First-principles data

PdRuSc$_2$ [Fm$\bar{3}$m, no. 225] by GGA-PBEsol => resistivity ρ at 300 K 5.0 uOhm cm
NbS$_2$Sn [R$\bar{3}$m, no. 166] by GGA-PBE => net magnetic moment μ 0.00 Bohr magnetons per atom